## CsLiFe2Br8 (C2/m)
DFT-HSE06 results
calculated least direct gap: 2.93 eV